First-principles data

Calculations on Sc6Mn3Ni6RuGa2(101) (C2/m) with DFT-r2SCAN yield an E_surf of 1.89 J m⁻².
With DFT-r2SCAN, we obtain for the (111) surface of Y6Rh5Cu (Cmmm) an E_surf of 1.33 J m⁻².
Calculations on Pm3Sc3Tl2C2(10-11) (R-3m) with DFT-r2SCAN (remark: perhaps lowered by a distortion) yield an E_surf of 1.09 J m⁻².
Calculations on VZn2(11-22) (P6/mmm) with r2SCAN+D4 yield an E_surf of 1.81 J m⁻².
With DFT-r2SCAN, we obtain for LuRu(310) (Pm-3m) an E_surf of 1.99 J m⁻².
With DFT-r2SCAN, we obtain for a (10-1) slab of germanium dioxide (GeO2) (P21/c) an E_surf of 1.52 J m⁻².
Calculations on Ca3GeS2(111) (Cmcm) with DFT-r2SCAN yield an E_surf of 0.50 J m⁻².
With DFT-r2SCAN, we obtain for Pd9Pb(131) (Cmmm) an E_surf of 1.43 J m⁻².
Calculations on Sr2ReO4(110) (I4/m) with DFT-r2SCAN yield an E_surf of 0.76 J m⁻².
Calculations on La2BeGeSiB(10-14) (P63mc) with DFT-PBEsol yield an E_surf of 1.25 J m⁻².
With DFT-r2SCAN, we obtain for Fe4Co4C(213) (I4/mmm) an E_surf of 2.39 J m⁻².
Calculations on the (011) surface of Fe3NbO6 (Cc) with DFT-r2SCAN (remark: may be polar) yield an E_surf of 0.81 J m⁻².